Within r2SCAN+D3(BJ), a two-dimensional (2D) nanosheet of trigonal ordered GaTe0.5Se0.5 (space group P3m1, no. 156) (N = 2 layers) (remark: doubtful) is found to have a VBM depth below vacuum of 5.02 eV.
A two-dimensional (2D) nanosheet of rhombohedral As2STe2 (space group R-3m, no. 166) (N = 2 layers) was studied in MS-PBEl, where its VBM depth below vacuum equals 4.75 eV.
Within HISS+SOC, a two-dimensional (2D) nanosheet of trigonal BrPoSb (space group P3m1, no. 156) (1-layer slab) (remark: doubtful) is found to have a VBM depth below vacuum of 6.68 eV.
The (100) surface of Zn2SiO4 (space group I-42m) (11.8 Å film) was studied in HLE17, where its VBM depth below vacuum equals 9.37 eV.